First-principles data

| Crystal | Space group | Functional | Formation energy [eV/atom] |
|---|---|---|---|
| ordered Ba0.5Sr0.5O2 | C2/m | r²SCAN+rVV10 | -2.2 |